First-principles data

According to r2SCAN0, cadmium mercury zinc selenide (CdHgZn₂Se₄) in I4̄, #82 has a calculated minimum direct band gap of 2.239 eV.

According to HSE06, InNbO4 in P2/c has a calculated minimum direct band gap of 5.025 eV.

At the PBE0 level, GaAl3AsSb3 in Amm2 shows a calculated minimum direct band gap of 1.162 eV.

At the LDA level, indium gallium aluminum arsenide (InGa₂AlAs₄) in Cm, #8 (on the lattice of InGa2AlP4) shows a calculated minimum direct band gap of 0.942 eV.